DFT results

| Crystal | Space group | Case | Method | Remark | Result |
|---|---|---|---|---|---|
| FeNi$_{2}$ | I4/mmm, no. 139 | (110) surface, 5.2 Å thick film | WC | - | density of states within about 0.2 eV of the Fermi level 1.183 states/eV per atom; spin polarisation near the Fermi level -68.57 %; largest spin moment on one atom 3.102 μB |
| Ba$_{2}$TaS$_{2}$Se$_{2}$ | I4/mmm, no. 139 | (100) surface, 7.2 Å thick film | HSE06 | - | density of states within about 0.2 eV of the Fermi level 0.237 states/eV per atom |
| Hf$_{2}$C | R$\bar{3}$m, no. 166 | (11$\bar{2}$0) surface, 4.9 Å thick film | PBEsol | doubtful: the average over energy may be far from the value at the Fermi level itself, and can even change the other way | density of states within about 0.2 eV of the Fermi level 0.914 states/eV per atom |
| AgCu$_{5}$ | P4/mmm, no. 123 | (110) surface, 5.6 Å thick film | r2SCAN | - | density of states within about 0.2 eV of the Fermi level 0.373 states/eV per atom |
| Pd$_{3}$AuBi$_{2}$Sb$_{6}$ | R$\bar{3}$, no. 148 | (0001) surface, 7.4 Å thick film | r²SCAN+SOC | doubtful | density of states within about 0.2 eV of the Fermi level 0.307 states/eV per atom |
| Au$_{2}$Al | Cmc2$_{1}$, no. 36 | (110) surface, 9.6 Å thick film | AM05 | - | density of states within about 0.2 eV of the Fermi level 0.257 states/eV per atom |
| Hf$_{3}$Cu$_{4}$Si$_{2}$ | P$\bar{6}$2m, no. 189 | (10$\bar{1}$0) surface, 10.8 Å thick film | PBEsol | - | density of states within about 0.2 eV of the Fermi level 0.580 states/eV per atom |
| Ti$_{8}$In | I4/mmm, no. 139 | (001) surface, 5.9 Å thick film | HSE06 | - | density of states within about 0.2 eV of the Fermi level 0.547 states/eV per atom |